Compound	Symmetry	Case	Theory	ΔEf [eV]
AgAu₄Ge₃La₂	P4̄m2	neutral gold-site vacancy (site 3 of 3), pure-element reservoirs, 30-atom supercell	PET-MAD-S 1.6 (machine-learned potential)	0.39
As₂CuHf₆	P31m	neutral hafnium on the arsenic site, pure-element reservoirs, 27-atom supercell	MACE-MPA-0 (machine-learned potential)	3.50